Calculated properties

Within RPBE//r²SCAN+rVV10, the reaction SiHCl(g) + H* → SiH2Cl* (insertion in a surface bond) at a surface Si atom on Si(110) surface with H termination (1.25 nm² cell) (remark: not checked against measurements) is found to have an activation energy from the adsorbed state of 0.18 eV, a saddle-point energy relative to the separated reactants of 0.00 eV and an E_a,rev of 1.70 eV.
Within transition-state theory on optB88-vdW//r²SCAN+rVV10, the reaction RuO4 → RuO3* + O* at a full inhibitor layer of trimethoxy(propyl)silane (bound by Si(nPr)(OMe)3 → SiC5H13O2* + CH3O*; 1.7 per nm²) on clean TiN(100) (1.78 nm² cell, gas at 10 Pa) (remark: not checked against measurements; an unconfirmed saddle; other bonds change too; with estimated vibrations) is found to have a log10 of the net rate per site in s⁻¹ at 150 °C, ignoring competing reactions of 4.3, a log10 of the net rate per site in s⁻¹ at 250 °C, ignoring competing reactions of 4.3 and a log10 of the net rate per site in s⁻¹ at 350 °C, ignoring competing reactions of 4.2.
oxygen vacancy in amorphous Ga–Zn–O (Ga:Zn = 1:2) (Fermi level at the conduction band minimum, against ½O2) was studied in DFT-HSE06 (remark: a learned potential made the glass; not checked against measurements), where its σ_Ef at the most stable site, over samples, q = +2 equals 0.29 eV and its σ_Ef at the most stable site, over samples, q = 0 equals 0.10 eV.
the reaction CH2N(C)CH2* → CH2NC* + CH2* on Ni-terminated δ-Ni2Si(100) (axes b < a < c) was studied in optB88-vdW//rev-vdW-DF2 (remark: the same calculation in rev-vdW-DF2 missed its lab check), where its transition-state energy relative to the adsorbed reactant equals 1.15 eV.